DFT results

Calculations on monoclinic C<sub>13</sub>H<sub>8</sub>CuF<sub>3</sub>N<sub>2</sub>Se in C2/m with r2SCAN+rVV10 yield an electron DOS mass m<sub>de</sub> of 5.2 m0, an effective density of states in the conduction band at room temperature of 2.9e+20 per cm³, an energy separation to the next conduction band of 0.03 eV, a hole density-of-states effective mass of 16 m0, an effective density of states in the valence band at room temperature of 1.6e+21 per cm³ and an energy spacing of the two uppermost valence bands of 0.20 eV.
With r2SCAN+U, we obtain for tetragonal iron(III) oxyfluoride in P4<sub>2</sub>/m an electron DOS mass m<sub>de</sub> of 26 m0, an effective density of states in the conduction band at room temperature of 3.4e+21 per cm³, an energy of the next same-spin conduction band above the lowest conduction band of 0.00 eV, an effective hole mass of 3.5 m0, a hole density-of-states effective mass of 7.6 m0 and an effective density of states in the valence band at room temperature of 5.3e+20 per cm³.
With r2SCAN meta-GGA, we obtain for GdSc3(BO3)4 in R32 an electron DOS mass m<sub>de</sub> of 29 m0, an effective density of states in the conduction band at room temperature of 4e+21 per cm³, an energy of the next same-spin conduction band above the lowest conduction band of 0.00 eV, a spin splitting between the conduction band edges of 1.07 eV, an effective hole mass of 3.2 m0 and a hole density-of-states effective mass of 2.3 m0.
With r2SCAN meta-GGA, we obtain for cubic Cu<sub>3</sub>NaK<sub>4</sub>F<sub>12</sub> in Im-3m an electron DOS mass m<sub>de</sub> of 1.2 m0, an effective density of states in the conduction band at room temperature of 3.4e+19 per cm³, an energy of the next same-spin conduction band above the lowest conduction band of 0.63 eV, an effective hole mass of 0.84 m0, a hole density-of-states effective mass of 4.0 m0 and an effective density of states in the valence band at room temperature of 2e+20 per cm³.
Calculations on tetragonal PuTlF<sub>4</sub> in P4/mmm with r2SCAN meta-GGA yield an electron DOS mass m<sub>de</sub> of 17 m0, an effective density of states in the conduction band at room temperature of 1.7e+21 per cm³, an energy of the next same-spin conduction band above the lowest conduction band of 0.17 eV, a hole density-of-states effective mass of 26 m0, an effective density of states in the valence band at room temperature of 3.2e+21 per cm³ and a ΔE to next VB (same spin) of 0.03 eV.
With r2SCAN+rVV10, we obtain for rhombohedral NpOBr in R-3m an electron DOS mass m<sub>de</sub> of 3.6 m0, an effective density of states in the conduction band at room temperature of 1.7e+20 per cm³, an energy of the next same-spin conduction band above the lowest conduction band of 0.30 eV, an effective hole mass of 9.9 m0, a hole density-of-states effective mass of 9.2 m0 and an effective density of states in the valence band at room temperature of 7e+20 per cm³.
Calculations on tetragonal PuRb<sub>4</sub>O<sub>5</sub> in I4 with r2SCAN meta-GGA yield an electron DOS mass m<sub>de</sub> of 26 m0, an effective density of states in the conduction band at room temperature of 3.3e+21 per cm³, an energy of the next same-spin conduction band above the lowest conduction band of 0.12 eV, an effective hole mass of 29 m0, a hole density-of-states effective mass of 21 m0 and an effective density of states in the valence band at room temperature of 2.5e+21 per cm³.
Calculations on triclinic C<sub>23</sub>H<sub>30</sub>O<sub>9</sub> in P1 with r2SCAN+rVV10 yield an electron DOS mass m<sub>de</sub> of 15 m0, an effective density of states in the conduction band at room temperature of 1.5e+21 per cm³, an energy separation to the next conduction band of 0.63 eV, an effective hole mass of 27 m0, a hole density-of-states effective mass of 13 m0 and an effective density of states in the valence band at room temperature of 1.2e+21 per cm³.
Calculations on monoclinic Ga<sub>4</sub>GeS<sub>7</sub> in Pc with r2SCAN meta-GGA yield an electron DOS mass m<sub>de</sub> of 0.49 m0, an effective density of states in the conduction band at room temperature of 8.5e+18 per cm³, an energy separation to the next conduction band of 0.07 eV, an effective hole mass of 2.8 m0, a hole density-of-states effective mass of 4.1 m0 and an effective density of states in the valence band at room temperature of 2.1e+20 per cm³.
With r2SCAN+rVV10, we obtain for tetragonal ReTl<sub>2</sub>Cl<sub>5</sub>F in I4mm an electron DOS mass m<sub>de</sub> of 7.3 m0, an effective density of states in the conduction band at room temperature of 4.9e+20 per cm³, an energy of the next same-spin conduction band above the lowest conduction band of 0.14 eV, an effective hole mass of 3.1 m0, a hole density-of-states effective mass of 4.2 m0 and an effective density of states in the valence band at room temperature of 2.2e+20 per cm³.
Calculations on K4U3O10 in Cmmm with r2SCAN+U yield an electron DOS mass m<sub>de</sub> of 27 m0, an effective density of states in the conduction band at room temperature of 3.6e+21 per cm³, an energy of the next same-spin conduction band above the lowest conduction band of 0.00 eV, a spin splitting between the conduction band edges of 0.03 eV, a hole density-of-states effective mass of 24 m0 and an effective density of states in the valence band at room temperature of 2.9e+21 per cm³.
With r2SCAN meta-GGA, we obtain for Sr2Ag(AsO4)2 in C2/m an electron DOS mass m<sub>de</sub> of 5.2 m0, an effective density of states in the conduction band at room temperature of 3e+20 per cm³, an energy of the next same-spin conduction band above the lowest conduction band of 2.32 eV, an effective hole mass of 4.0 m0, a hole density-of-states effective mass of 4.5 m0 and an effective density of states in the valence band at room temperature of 2.4e+20 per cm³.
Calculations on trigonal Ti<sub>2</sub>HfLi<sub>6</sub>N<sub>6</sub> in P-3 with r2SCAN meta-GGA yield an electron DOS mass m<sub>de</sub> of 3.7 m0, an effective density of states in the conduction band at room temperature of 1.8e+20 per cm³, an energy separation to the next conduction band of 0.28 eV, an effective hole mass of 0.72 m0, a hole density-of-states effective mass of 1.7 m0 and an effective density of states in the valence band at room temperature of 5.6e+19 per cm³.
With r2SCAN+U, we obtain for triclinic Mn<sub>12</sub>O<sub>7</sub>F<sub>17</sub> in P1 an electron DOS mass m<sub>de</sub> of 5.8 m0, an effective density of states in the conduction band at room temperature of 3.5e+20 per cm³, an energy of the next same-spin conduction band above the lowest conduction band of 0.12 eV, an effective hole mass of 2.3 m0, a hole density-of-states effective mass of 4.6 m0 and an effective density of states in the valence band at room temperature of 2.4e+20 per cm³.
With r2SCAN meta-GGA, we obtain for Na2SrTa2O7 in I4/mmm an electron DOS mass m<sub>de</sub> of 1.2 m0, an effective density of states in the conduction band at room temperature of 3.3e+19 per cm³, an energy separation to the next conduction band of 0.09 eV, an effective hole mass of 3.4 m0, a hole density-of-states effective mass of 4.7 m0 and an effective density of states in the valence band at room temperature of 2.5e+20 per cm³.
With r2SCAN meta-GGA, we obtain for Bi2CdZrO6 in R3 an electron DOS mass m<sub>de</sub> of 2.0 m0, an effective density of states in the conduction band at room temperature of 6.9e+19 per cm³, an energy separation to the next conduction band of 0.74 eV, an effective hole mass of 2.8 m0, a hole density-of-states effective mass of 15 m0 and an effective density of states in the valence band at room temperature of 1.5e+21 per cm³.